compound; symmetry; case; theory; remark; net magnetization [Bohr magnetons per atom]
Ag2MnSiS4; I-42m, no. 121; -; PBEsol; -; 0.6
Fe2CoNi4; R3m, no. 160; -; r2SCAN; -; 1.5
TiBiSe2; P-6m2, no. 187; -; r2SCAN; -; 0.2
NpCl3; P63/m; (0001) surface, 10.5 Å film; HSEsol; -; 1.0
Na2CrF4 (010) surface; P21/c, no. 14; 18.7 Å film; vdW-DF-C09; -; 0.6
Mn3Sn (0001) surface; P63/mmc, no. 194; 8.5 Å film; r2SCAN; -; 2.4
CaIrFeGe2; I-4m2, no. 119; -; PBEsol; -; 0.2
VCl3; C2/m; -; r2SCAN+D3(BJ); -; 0.5
Pt4Ni; I4/m; (110) surface, 8.6 Å film; LDA; -; 0.2
MnCoGe (10-10) surface; P-62m, no. 189; 10.5 Å film; r2SCAN; -; 1.7
TaRu3Co2Al4 (010) surface; Amm2, no. 38; 6.3 Å film; r2SCAN; doubtful; 0.2
SmCoGe; Pnma; (100) surface, 3.6 Å film; PBEsol; doubtful; 1.7